Calculated properties

| compound | system | theory | remark | result |
|---|---|---|---|---|
| native oxide of Co metal (wurtzite CoO(0001) model, 5.7 bridging OH groups per nm²) | reaction O-[C3H9Si]* + HfCl4 → O-HfCl3* + [C3H9Si]Cl at a full inhibitor layer of (dimethylamino)trimethylsilane (bound by SiMe3(NMe2) + H* → SiC3H9* + C2H7N; 2.8 per nm²), less one molecule per cell,, at a gas pressure of 10 Pa, in a 1.40 nm² simulation cell | transition-state theory on rev-vdW-DF2//r2SCAN+rVV10 | not checked against measurements; a higher saddle may lie on the way; from a constrained structure, not a true saddle; this method nearly closes the oxide's gap; with estimated vibrations | log10 of the site-normalized net reaction rate in s⁻¹ at 150 °C, with competing channels neglected -12.7; log10 of the site-normalized net reaction rate in s⁻¹ at 250 °C, with competing channels neglected -7.7; log10 of the site-normalized net reaction rate in s⁻¹ at 350 °C, with competing channels neglected -4.4 |
| Cu (111), bare | reaction Mn(iPr-amd)2 → C16H33MnN4* + H* (by C-H scission; Mn(iPr-amd)2 = bis(N,N'-diisopropylacetamidinato)manganese), supercell area of 1.48 nm² | rev-vdW-DF2//r2SCAN+rVV10 | not checked against measurements | energy change from isolated reactants to adsorbed products, surface annealed -1.32 eV |
| Ru (0001), bare | reaction C6H17N2Si* → CH2* + C5H15N2Si* at a full inhibitor layer of bis(dimethylamino)dimethylsilane (bound by SiMe2(NMe2)2 → SiC6H17N2* + ½ H2; 1.9 per nm²), supercell area of 1.57 nm² | transition-state theory on rev-vdW-DF2//r2SCAN+rVV10 | r2SCAN+rVV10 missed its lab check on layers' densities and losses; with estimated vibrations | Arrhenius activation energy of the forward reaction at 250 °C 0.17 eV; common logarithm of the forward-reaction rate coefficient in s⁻¹ at 250 °C 11.2; log10(forward TOF / s⁻¹) at 250 °C, without the back reaction 11.2 |
| β-Si3N4(0001) slab with coverages of 6.0 nm⁻² for Si-H and 6.0 nm⁻² for NH | reaction Si-H* + MoCl5 → Si-Cl* + MoHCl4, supercell area of 1.50 nm² | HSE06-D3(BJ)//r2SCAN+rVV10 | r2SCAN+rVV10 missed its lab check on barriers; includes a rearrangement of the surface; the adsorbed molecule has a nearly broken bond | barrier height measured from the adsorbed state 1.75 eV |
| amorphous HfO2 with 6.7 OH per nm² | reaction O-H* + HfCl4 → O-HfCl3* + HCl at a full inhibitor layer of 1,2,4-triazole (bound by triazole + OH* → C2H2N3* + H2O; 4.2 per nm²), less one molecule per cell,, 1.19 nm² cell | rev-vdW-DF2//r2SCAN+rVV10 | not checked against measurements; an unconfirmed saddle; one patch of a glass that a learned potential made | E_TS − E(separated reactants) -0.04 eV; barrier height measured from the adsorbed state 1.21 eV; ΔE‡ shift of the TS level by the inhibitor (inhibited − uninhibited, best site on each) 1.28 eV |
| Mo (110), bare | tricarbonyl(cycloheptatriene)molybdenum adsorbed on a full inhibitor layer of acetic acid (bound by AcOH → C2H3O* + O* + ½ H2; 3.9 per nm²), less one molecule per cell,, supercell area of 1.54 nm² | r2SCAN+rVV10 | - | shortest oxygen–molybdenum distance, from the molecule to the surface 2.10 Å; shortest carbon–molybdenum distance, from the molecule to the surface 2.07 Å; height of the precursor's Mo relative to the undisturbed layer's topmost non-H atom -0.1 Å; net Bader charge on the adsorbed molecule -1.67 e |
| bare W(110) | reaction HfCl4 → HfCl3* + Cl* at a full inhibitor layer of (tert-butyl)(dimethylamino)dimethylsilane (bound by SiMe2(tBu)(NMe2) → SiC8H20N* + ½ H2; 2.0 per nm²), 1.48 nm² cell, gas at 10 Pa | transition-state theory on optB88-vdW//r2SCAN+rVV10 | not checked against measurements; from a constrained structure, not a true saddle; the inhibitors move aside, over an unknown barrier; the top may be a constrained point on the way into the layer; with estimated vibrations | activation energy of the reaction from the adsorbed state, from the local Arrhenius slope at 250 °C 1.67 eV; log10 of the surface reaction rate constant relative to the adsorbed state, k in s⁻¹, T = 250 °C -4.1; base-10 logarithm of the reverse rate coefficient in s⁻¹ at 250 °C -2.8; base-10 logarithm of the reactive sticking coefficient, 250 °C -15.3 |
| bare TiN(100) | reaction LaCp3 → C15H14La* + H* (by C-H scission, on the surface's metal atoms; LaCp3 = tris(cyclopentadienyl)lanthanum) at a full inhibitor layer of butanethiol (bound by BuSH → C4H9S* + ½ H2; 5.6 per nm²), less one molecule per cell,, 1.78 nm² cell, gas at 10 Pa | transition-state theory on r2SCAN+rVV10 | not checked against measurements; from a constrained structure, not a true saddle; the final products' energy is unknown; the inhibitors move aside, over an unknown barrier; the reference layer relaxed to a lower form; with estimated vibrations | log10 of the site-normalized net reaction rate in s⁻¹ at 150 °C, with competing channels neglected -31.4; log10 of the site-normalized net reaction rate in s⁻¹ at 250 °C, with competing channels neglected -25.6; log10 of the site-normalized net reaction rate in s⁻¹ at 350 °C, with competing channels neglected -21.6 |